Calculated properties

## Hf$_{2}$InRh$_{2}$ (P4/mbm)
DFT (r2SCAN) results
density of states at the Fermi level: 0.56 per eV per atom

## InLiPtSc (F$\bar{4}$3m)
DFT (r2SCAN) results
density of states at the Fermi level: 0.66 per eV per atom

## CoGeRh$_{4}$Zn$_{2}$ (P4/mmm)
DFT (r2SCAN) results
density of states at the Fermi level: 0.25 per eV per atom

## AlLaPd (P$\bar{6}$2m)
DFT (r2SCAN) results
density of states at the Fermi level: 0.68 per eV per atom

## Ag$_{2}$CoY$_{5}$ (Pbam)
DFT (r2SCAN) results
density of states at the Fermi level: 0.85 per eV per atom

## CGaLa (C2/m)
DFT (r2SCAN) results
density of states at the Fermi level: 0.21 per eV per atom

## AlCu$_{2}$Pd (F$\bar{4}$3m)
DFT (r2SCAN) results
density of states at the Fermi level: 0.31 per eV per atom

## Cu$_{5}$NiZn$_{6}$ (Cmmm)
DFT (r2SCAN) results
density of states at the Fermi level: 0.28 per eV per atom

## Mn$_{8}$NbTi$_{3}$ (P3m1)
DFT (r2SCAN) results
density of states at the Fermi level: 0.52 per eV per atom

## Zr2In3 (P4/m)
DFT (r2SCAN) results
density of states at the Fermi level: 0.51 per eV per atom

## Sc$_{2}$Ta (C2/m)
DFT (r2SCAN) results
density of states at the Fermi level: 0.81 per eV per atom

## Hf2FeNi (P4/mmm)
DFT (r2SCAN) results
density of states at the Fermi level: 0.68 per eV per atom

## Ba$_{2}$Ir$_{3}$O$_{12}$Ru (Cm)
DFT (r2SCAN) results
density of states at the Fermi level: 0.25 per eV per atom

## Ag$_{6}$ClO$_{8}$Y (Fm$\bar{3}$m)
DFT (r2SCAN) results
density of states at the Fermi level: 0.60 per eV per atom

## Ca6Pd3Pt (P21/m)
DFT (r2SCAN) results
density of states at the Fermi level: 0.39 per eV per atom

## AgTi$_{3}$Zn$_{4}$ (Pmmm)
DFT (r2SCAN) results
density of states at the Fermi level: 0.57 per eV per atom